Calculated properties

Crystal; Space group; Method; Result
ZnAu2AgCa2; Ibam, #72; r2SCAN meta-GGA; "average net Bader charge per Ca atom 1.42 e; average net Bader charge per Ag atom -0.24 e; average net Bader charge per Au atom -1.40 e; average net Bader charge per Zn atom 0.21 e"
FeMnFrF6; Imma, #74; r2SCAN+U; "Curie temperature 109 K; T_MFA 231 K; θ_CW -433 K; magnon band width 31 meV"
Rh8Sc; I4/mmm, #139; r2SCAN meta-GGA; "optical dielectric constant (real part, 633 nm) -22; Im(ε) at 633 nm 27"
AgNiLaGe2; I-4m2, #119; r2SCAN meta-GGA; "shortest Ag–Ge bond length 2.52 Å; shortest Ni–Ge bond length 2.52 Å; shortest La–Ge bond length 3.30 Å"
RhFe2I8; Cm, #8; r2SCAN+U+rVV10; "average net Bader charge per Fe atom 1.06 e; average net Bader charge per Rh atom 0.31 e; average net Bader charge per I atom -0.30 e"
In6PtSi2O9; Fm-3m, #225; r2SCAN meta-GGA; "Pt 5d electron count per atom (filled states) 8.9; occupied Pt 5d band centre relative to the VBM -2.45 eV; In 5s electron count per atom (filled states) 1.0; occupied In 5s band centre relative to the VBM -3.96 eV; In 5p electron count per atom (filled states) 1.1; occupied In 5p band centre relative to the VBM -3.38 eV"
CrSbS2; Pc, #7; r2SCAN+rVV10; "S 3p electron count per atom (filled states) 4.6; occupied S 3p band centre relative to E_F -3.75 eV"
Cs2ThN6O18; P21/c, #14; r2SCAN meta-GGA; formation enthalpy -1.04 eV atom⁻¹